DFT results

Crystal, System, Theory, Remark, Result
extra H atom at an interstitial site near the amorphous Al2O3/amorphous Si3N4 interface, "amorphous Si3N4 layer, 3.8 Å away from interface 2, bonded to 1 nitrogen when the charge is +1 and to 1 silicon when it is -1", r2SCAN, one site in one model; not converged with the cell's size; its depth differs with its charge; the same calculation in HSE06 missed its lab check, (+1/-1) charge transition level above the VBM of amorphous Si3N4 1.32 eV
interstitial H atom near the interface of a Si3N4 layer on Si(111), "0.9 Å deep in the amorphous Si3N4 measured from interface #1, number of N bonds 1 for charge +1 e and 1 for charge -1 e", HSE06, "one site in one model; one charge is only metastable; the H stays a proton, with its electrons on the stack's own atoms; this method missed its lab check", "(+1/-1) charge transition level above the VBM of amorphous Si3N4 2.94 eV; EC − Et (+1/-1, a-Si3N4) 1.50 eV"
N vacancy near the interface of SiO2 on Si3N4 (model 2), "z = 6.3 Å into a-Si3N4 (z = 0 at interface 2), bonding neighbors: 3 Si", TASK, one site in one model; the same calculation in HSE06 missed its lab check, (+2/+1) charge transition level above the VBM of amorphous Si3N4 1.26 eV; (0/-1) charge transition level above the VBM of amorphous Si3N4 2.41 eV